Computed values

Si2CN4 (Aea2), Al on C's site by r2SCAN meta-GGA → Bader charge on Al for defect charge state q = -3 2.37 e